First-principles data

We ran r2SCAN on Cu at the fcc Al Σ19(331)[1-10] symmetric tilt grain boundary (solute swapped for an Al atom 1.3 Å from the plane of the boundary, one per 0.87 nm² of boundary area) (remark: this method missed its lab check) and found that its E_seg relative to a substitutional site in bulk Al (negative if bound) is -0.24 eV.